Calculated properties

hydroxylated m-HfO2(-111) (2.3 terminal OH/nm², 2.3 bridging OH/nm²), MoO2Cl2 adsorbed on a full inhibitor layer of butanethiol (bound by BuSH + OH* → C4H9S* + H2O; 3.8 per nm²), less one molecule per cell,, supercell area of 1.31 nm²
functional: transition-state theory on optB88-vdW//r²SCAN+rVV10
remark: not checked against measurements; with estimated vibrations
molecular desorption activation energy from the local Arrhenius slope at 400 °C: 1.69 eV
decadic logarithm of the molecular desorption rate constant in s⁻¹ at 250 °C: 0.8
decadic logarithm of the molecular desorption rate constant in s⁻¹ at 400 °C: 4.5
decadic logarithm of the molecular desorption rate constant in s⁻¹ at 550 °C: 6.7